1. RhYC$_2$ (No. 38), uniaxially strained by +2% along [010], zero transverse strain: OFR2 density of states within about 0.2 eV of the Fermi level 0.197 states/eV per atom, energy relative to the unstrained cell 5.384 meV/atom, uniaxial stress, positive in tension 6.899 GPa
2. NiTaSi (No. 12): PBEsol density of states within about 0.2 eV of the Fermi level 0.458 states/eV per atom, shear modulus (Hill average) 97.93 GPa, Young's modulus (Hill average) 257.8 GPa, Drude plasma energy (mean over directions) 3.706 eV, resistivity times mean free path, ρλ (mean over directions) 14.85 10⁻¹⁶ Ω m², Poisson's ratio (Hill average) 0.316
3. Ag$_2$Ti (No. 191): rMS-RPBEl density of states within about 0.2 eV of the Fermi level 0.792 states/eV per atom, mean Fermi velocity 4.055 10⁵ m/s
4. AlHf$_4$ (No. 87): WC density of states within about 0.2 eV of the Fermi level 1.206 states/eV per atom
5. ZnPt$_3$Y$_2$ (No. 166): r2SCAN+SOC density of states within about 0.2 eV of the Fermi level 0.458 states/eV per atom
6. Cu$_2$YMg (No. 225): PBEsol+SOC density of states within about 0.2 eV of the Fermi level 0.807 states/eV per atom
7. Ti2NbSi2 (P4/mbm): r2SCAN+SOC density of states within about 0.2 eV of the Fermi level 0.445 states/eV per atom
8. CoB$_2$ (No. 194): rVV10 density of states within about 0.2 eV of the Fermi level 0.472 states/eV per atom